Simulation summary

SnInPd₂Ba [P4/nmm, no. 129]
functional: r2SCAN meta-GGA
net magnetic moment μ: 0.00 μ_B/atom

Si₂BP [P4̄m2, no. 115]
functional: r2SCAN meta-GGA
E_form: -0.18 eV per atom

Ca2Sn3O8 [C2/m]
functional: r2SCAN meta-GGA
net magnetic moment μ: 0.00 μ_B/atom

Au₃BaSb [Cmcm, no. 63]
functional: r2SCAN meta-GGA
volume per atom: 25.6 Å³/atom

GaFe₅Ge₂ [P2/c, no. 13]
functional: r2SCAN meta-GGA
volume per atom: 12.6 Å³/atom

Ga₅Rh₆Ni [Immm, no. 71]
functional: r2SCAN meta-GGA
volume per atom: 13.3 Å³/atom

Fe3NiN [Pm-3m]
functional: r2SCAN meta-GGA
E_form: -0.05 eV per atom

Cu4MnS4 [I-42m]
functional: the RPA on a reaction (on r2SCAN's orbitals, with some energies from r2SCAN)
remark: from its rivals
mean discharge potential against lithium with a lower cut-off of 0.05 V from the random-phase approximation (RPA): 1.57 V

Sc₂MnO₄ [Fd3̄m, no. 227]
functional: r2SCAN+U
net magnetic moment μ: 0.00 μ_B/atom

Si₃As₄ [P4̄3m, no. 215]
functional: r2SCAN+rVV10
mass density: 4.27 g/cm^3
energy relative to competing phases: 53 meV atom⁻¹
cohesive energy: 3.87 eV per atom

Mo₂LiO₄ [Imma, no. 74]
functional: r2SCAN+U
mass density: 5.24 g/cm^3
energy relative to competing phases: 33 meV atom⁻¹

ThMgC [P4/nmm]
functional: r2SCAN meta-GGA
calculated VBM–CBM gap: 0.00 eV

LiSnVO4 [Imma]
functional: r2SCAN+U+rVV10
E_form: -2.23 eV per atom

GaSe₂ [P1̄, no. 2]
functional: r2SCAN+rVV10
volume per atom: 25.6 Å³/atom

antifluorite lithium telluride [Fm3̄m, no. 225]
functional: the RPA on a second structure type (on r2SCAN's orbitals)
ΔE_RPA (rutile − this phase): 127 meV atom⁻¹
magnitude of the RPA total-energy difference relative to the rutile phase: 127 meV atom⁻¹

TaScC₂ [I4₁/amd, no. 141]
functional: r2SCAN meta-GGA
calculated VBM–CBM gap: 0.00 eV

In₂TiO₅ (indium titanate) [Pnma, no. 62]
functional: r2SCAN meta-GGA
mass density: 6.23 g/cm^3
energy relative to competing phases: 0 meV atom⁻¹
cohesive energy: 5.36 eV per atom
experiment: density 6.25 g/cm³ (measured density)

RuCa₃O₆ [P2₁/c, no. 14]
functional: r2SCAN meta-GGA
mass density: 4.18 g/cm^3
energy relative to competing phases: 7 meV atom⁻¹
cohesive energy: 5.36 eV per atom

InSbS₃ [P2₁/m, no. 11]
functional: r2SCAN+rVV10
calculated VBM–CBM gap: 1.05 eV

NaFeF₄ (sodium tetrafluoroferrate) [P2₁/c, no. 14]
functional: r2SCAN+U
maximum magnetic moment on an individual atom: 4.02 Bohr magnetons
μ_0M_s: 0.00 T
E(lowest non-FM order) − E(FM): -68 meV per magnetic atom

Sn₆Fe₆Lu [P6/mmm, no. 191]
functional: r2SCAN meta-GGA
B_0: 105 GPa

Ti3MoIr2 [Cmmm]
functional: r2SCAN+DMFT at 600 K with a fixed double counting
magnetic-ion contribution to the states at the poorer edge of the DMFT gap (0 if there is no gap or a wide band sets it): 0.00 %

Ir₁₃Fe₃ [Amm2, no. 38]
functional: r2SCAN meta-GGA
volume per atom: 13.9 Å³/atom

IrRuCa₂O₆ [C2/m, no. 12]
functional: r2SCAN meta-GGA
mass density: 6.94 g/cm^3
energy relative to competing phases: 6 meV atom⁻¹
cohesive energy: 5.44 eV per atom